Computed values

Compound	Symmetry	Theory	Bulk modulus [GPa]	experimental value
AlGaPSb	No. 160	PET-OMat-S (machine-learned potential)	56	-
Se	No. 5	PBE+D3(BJ)	27	Se (phase not stated): bulk modulus = 9.1 GPa (298 K, isothermal)
HfTiBr6Cl2	P2	PET-MAD-S 1.6+D3(BJ) (machine-learned potential)	13	-
zinc-blende InP	F-43m	DFT (PBE)	61	bulk modulus = 71 GPa (cubic)
NbTaP2	No. 8	DFT (PBEsol)	211	-
Sn2GeSi3N8	Pm	PET-MAD-S 1.6+D3(BJ) (machine-learned potential)	151	-
Ti3NbO8	No. 65	SevenNet-l3i5 (machine-learned potential)	207	-
SnSi5Ge5C	Pm	PET-MAD-S 1.6 (machine-learned potential)	81	-